ωB97M-V/SMD//B3LYP-D4 with no outer waters predicts that the aqueous conversion of [Sr(C3H2O4)(OH)(H2O)5]⁻ (roughly dodecahedral, singlet, ligand bound by 2 carboxyl O) to [Sr(C3H2O4)(OH)(H2O)4]⁻ (capped trigonal prismatic, singlet, ligand bound by 2 carboxyl O) (balanced by liquid water; ligand, in any protonation state: malonate) (remark: not checked against measurements) has a standard Gibbs energy change at 25 °C of -9.7 kJ/mol.
ωB97M-V/SMD//B3LYP-D4 with no outer waters gives the aqueous conversion of [Mn(C6H4O2)(OH)(H2O)2]⁻ (distorted trigonal bipyramidal, sextet, ligand bound by 2 phenolic O) to [Mn(C6H4O2)(OH)(H2O)]⁻ (tetrahedral, sextet, ligand bound by 2 phenolic O) (balanced by liquid water; ligand, in any protonation state: catecholate) (remark: not checked against measurements) a standard Gibbs energy change at 25 °C of 0.5 kJ/mol.